DFT results

r²SCAN+rVV10 run on C₁₄H₁₂F₂MnO₆ (space group P2₁/c) finished: conduction-band effective mass = 2.80 m_e
r²SCAN run on SnPd₄Sr₂Sb₃ (space group P4̄m2) finished: ρλ figure of merit along the worst transport axis = 23.7 ×10⁻¹⁶ Ω m²